Calculated properties

Crystal, Space group, Method, Result, experiment
C17H16O3S, "P-1, triclinic", r2SCAN+rVV10 shifted to the HSE06 gap, n(0) 1.81; ε_∞ 3.26; refractive index at 589 nm 1.86; long-wavelength Δn 0.255; double refraction for 589 nm light 0.293; reciprocal dispersive power 20, -
Cr3SiB4, "Pmmm, orthorhombic", r2SCAN meta-GGA, C11 467 GPa; C12 130 GPa; C13 147 GPa; C22 581 GPa; C23 134 GPa; C33 605 GPa, -
Cs6Au2HCl3, C2/m, r2SCAN+rVV10 shifted to the HSE06 gap, n(0) 1.77; ε_∞ 3.12; refractive index at 589 nm 1.83; long-wavelength Δn 0.008; double refraction for 589 nm light 0.014; reciprocal dispersive power 17, -
CeSi2, "I41/amd, tetragonal", r2SCAN meta-GGA, heat of formation -0.7 eV/atom, formation enthalpy -50 kcal/mol (298 K)